Crystal; Space group; System; Method; Remark; Result
PtZrSi(110); F-43m; thickness t = 6.4 Å; LDA; -; E_vac − E_F 4.17 eV
Al2ScLaO6(100); Imm2; thickness t = 5.3 Å; LDA; doubtful: the cells may differ in a second way, such as a distortion that only some of them made, so their differences needn't come from the stated change; computed energy gap 3.08 eV
Fe3Ni; Fm-3m; -; r2SCAN; -; volume 11.6 Å^3/atom
Sn3PbI8; P-3m1; -; PBE+D3(BJ); -; ΔE_f -0.85 eV per atom
Sn3SSe5; -; antimony-for-selenium substitution (site 3 of 5) in a sheet, 1 in every 15 substituted; PBEsol; -; "lattice constant a 3.775 angstrom; b 19.64 angstrom; thickness between the outermost atoms 3.566 angstrom; average distance from the dopant site to its 3 nearest neighbors 2.895 angstrom; relative change in area per atom -0.170 %"
hexagonal Ge2Bi2Te5; P-3m1; -; HSE06; -; "computed max. energy gap near E_F 1.025 eV; computed energy of the lowest unoccupied state relative to the highest occupied state 1.025 eV"
TiOCl; Pmmn; -; r²SCAN+rVV10; -; density of electronic states g(E) within roughly 0.2 eV on either side of the Fermi level 0.514 states/eV per atom
Ca2SbCl(11-20); P3m1; thickness t = 9.2 Å; PET-MAD-S 1.6 (machine-learned potential); -; specific surface energy 0.53 J/m^2
NbTa2PC2; Pm; -; PBEsol; -; density of electronic states g(E) within roughly 0.4 eV on either side of the Fermi level 0.545 states/eV per atom
ZrCdO3; R32; -; PW91; doubtful: it includes the strain energy of another functional's geometry; ΔE_f -2.44 eV per atom
PdPtSi; F-43m; silver-for-palladium substitution, 1 in every 8 substituted; r2SCAN; doubtful; density of electronic states g(E) within roughly 0.4 eV on either side of the Fermi level 0.386 states/eV per atom
Sn3S2Se4; C2/m; atomically thin sheet, layer count 2; HSE06@PBE; -; conduction band minimum below the vacuum level 5.05 eV
RbO; Immm; -; r2SCAN; -; computed lowest direct bandgap 2.373 eV
Bi2ScSbTe6; Cm; atomically thin sheet, 1 monolayer; PBE+D3(BJ); doubtful; conduction band minimum below the vacuum level 3.92 eV
CaNiH3; Pm-3m; Sr substituting for Ca, 1 in 8; r2SCAN; doubtful; density of electronic states g(E) within roughly 0.4 eV on either side of the Fermi level 0.191 states/eV per atom
MoTaS3Se; P3m1; neutral molybdenum-on-tantalum antisite, 24-atom supercell, referenced to the pure elements; PET-MAD-S 1.6 (machine-learned potential); doubtful: it includes the strain energy of another functional's geometry; E_f 0.54 eV